Calculated properties

We ran r²SCAN+rVV10 on Cs2Se3 [Cmc21] and found that its number of 5p electrons per cesium atom in filled states is 6.0, its cesium 5p band centre (filled states only, valence band top at zero) is -8.32 eV, its number of 4p electrons per selenium atom in filled states is 4.6 and its selenium 4p band centre (filled states only, valence band top at zero) is -2.15 eV.
We ran r²SCAN+rVV10 on CsCuZrTeSe2 [Cmcm] and found that its number of 5p electrons per cesium atom in filled states is 6.0, its cesium 5p band centre (filled states only, valence band top at zero) is -9.64 eV, its number of 3d electrons per copper atom in filled states is 9.7, its copper 3d band centre (filled states only, valence band top at zero) is -2.99 eV, its number of 4d electrons per zirconium atom in filled states is 2.7 and its number of 5s electrons per tellurium atom in filled states is 1.8.
We ran r2SCAN meta-GGA on CuVO3 [Im-3, #204] and found that its number of 3d electrons per copper atom in filled states is 9.4, its band center ε_3d − E_F of occupied Cu states is -1.88 eV, its number of 3d electrons per vanadium atom in filled states is 3.0, its band center ε_3d − E_F of occupied V states is -4.28 eV, its number of 2p electrons per oxygen atom in filled states is 4.9 and its band center ε_2p − E_F of occupied O states is -4.70 eV.
We ran r2SCAN meta-GGA on LaYCr2C3 [Cm] and found that its number of 2p electrons per carbon atom in filled states is 3.2 and its band center ε_2p − E_F of occupied C states is -3.47 eV.
When BaCa2PtO5 [Immm] is calculated with r2SCAN meta-GGA, the number of 5p electrons per barium atom in filled states is 5.9, the barium 5p band centre (filled states only, valence band top at zero) is -11.98 eV, the number of 5d electrons per platinum atom in filled states is 7.6, the platinum 5d band centre (filled states only, valence band top at zero) is -4.21 eV, the number of 2p electrons per oxygen atom in filled states is 5.2 and the oxygen 2p band centre (filled states only, valence band top at zero) is -2.95 eV.
When CoNiGe2 [Pmc21] is calculated with r2SCAN meta-GGA, the number of 4p electrons per germanium atom in filled states is 2.8 and the band center ε_4p − E_F of occupied Ge states is -3.93 eV.
When Na2GaCrO4 [P2/m, #10] is calculated with r²SCAN+U, the number of 4s electrons per gallium atom in filled states is 0.5, the gallium 4s band centre (filled states only, valence band top at zero) is -5.95 eV, the number of 4p electrons per gallium atom in filled states is 0.7, the gallium 4p band centre (filled states only, valence band top at zero) is -4.17 eV, the number of 3d electrons per chromium atom in filled states is 4.1 and the chromium 3d band centre (filled states only, valence band top at zero) is -1.83 eV.
When Sr2AuGa7 [P-4m2] is calculated with r2SCAN meta-GGA, the number of 5d electrons per gold atom in filled states is 9.6, the band center ε_5d − E_F of occupied Au states is -4.99 eV, the number of 4s electrons per gallium atom in filled states is 1.1, the band center ε_4s − E_F of occupied Ga states is -6.60 eV, the number of 4p electrons per gallium atom in filled states is 2.3 and the band center ε_4p − E_F of occupied Ga states is -3.31 eV.
We ran r2SCAN meta-GGA on La2MgRh4Ge3 [P-4m2, #115] and found that its number of 5d electrons per lanthanum atom in filled states is 2.1, its band center ε_5d − E_F of occupied La states is -2.66 eV, its number of 4f electrons per lanthanum atom in filled states is 0.2, its band center ε_4f − E_F of occupied La states is -1.94 eV, its number of 4d electrons per rhodium atom in filled states is 8.4 and its band center ε_4d − E_F of occupied Rh states is -2.69 eV.
We ran r2SCAN meta-GGA on LaAc(AsO4)2 [I-4m2, #119] and found that its number of 5f electrons per actinium atom in filled states is 0.4, its actinium 5f band centre (filled states only, valence band top at zero) is -1.81 eV, its number of 4s electrons per arsenic atom in filled states is 0.5, its arsenic 4s band centre (filled states only, valence band top at zero) is -7.53 eV, its number of 4p electrons per arsenic atom in filled states is 1.2 and its arsenic 4p band centre (filled states only, valence band top at zero) is -4.11 eV.
When FeNb2O6 [Pbcn, #60] is calculated with r²SCAN+U, the number of 3d electrons per iron atom in filled states is 6.1, the iron 3d band centre (filled states only, valence band top at zero) is -3.53 eV, the number of 4d electrons per niobium atom in filled states is 2.5, the niobium 4d band centre (filled states only, valence band top at zero) is -5.50 eV, the number of 2p electrons per oxygen atom in filled states is 4.9 and the oxygen 2p band centre (filled states only, valence band top at zero) is -4.33 eV.
When Hf2TiAl3 [P6_3/mmc, #194] is calculated with r2SCAN meta-GGA, the number of 5d electrons per hafnium atom in filled states is 3.0, the band center ε_5d − E_F of occupied Hf states is -1.68 eV, the number of 3d electrons per titanium atom in filled states is 2.9, the band center ε_3d − E_F of occupied Ti states is -1.42 eV, the number of 3p electrons per aluminum atom in filled states is 2.4 and the band center ε_3p − E_F of occupied Al states is -3.20 eV.